Computed values

Ni₃YZn₂ (Cmmm, orthorhombic), neutral v_Ni center (12-fold site), 36-atom cell by DFT-LDA → N(E) within ~0.4 eV of EF 0.643 states/eV per atom
Co₄MoTi₅ (P4/mmm, tetragonal), neutral v_Ti center (site 2 of 3), 40-atom cell by HSE06 hybrid DFT → N(E) within ~0.4 eV of EF 0.653 states/eV per atom
Ca₈In₂Pt (P-1, triclinic) by DFT (PBEsol) → N(E) within ~0.4 eV of EF 0.752 states/eV per atom
Ni2ZrGe2 (P4/nmm) by rMS-RPBEl → N(E) within ~0.4 eV of EF 0.522 states/eV per atom